compound; space group; system; theory; remark; result
AlB₇P₆As₂; P3m1; neutral vacant P site (site 3 of 6), relative to the pure elements, supercell of 48 atoms; DFT (r2SCAN); -; defect formation energy 5.6 eV
ordered InP₀.₂₅Sb₀.₇₅; R3m; (112̄0) facet, 9.0 Å thick; hybrid DFT (HSE06); -; theoretical VBM–CBM gap 1.4 eV
intermetallic IrPd₇; Fm3̄m; neutral vacant Pd site (next to 2 Ir and 10 Pd), supercell of 32 atoms, under iridium-rich conditions; DFT (r2SCAN); -; defect formation energy 1.4 eV
ordered PbCdS₁.₅Te₀.₅; Cm; (010) facet, 6.1 Å thick; DFT (PBEsol); doubtful: the cells may differ in a second way, such as a distortion that only some of them made, so their differences needn't come from the stated change; specific surface energy 0.3 J m-2